Computed values

c-Si, pair made of substitutional gold and substitutional carbon (AuSi–CSi), charge -1, spin 1, about C3v symmetry, nucleus: Si with 4 Si at 2.35 to 2.37 Å, 3.82 Å from the atom with the most spin, mean of 6 alike | hybrid DFT (HSE06) (remark: the isotropic part lacks core polarization) | weakest principal silicon-29 hyperfine coupling -9.11 MHz | ²⁹Si principal hyperfine coupling constant (intermediate in magnitude) -9.70 MHz | largest-magnitude principal value of the ²⁹Si hyperfine tensor -15.2 MHz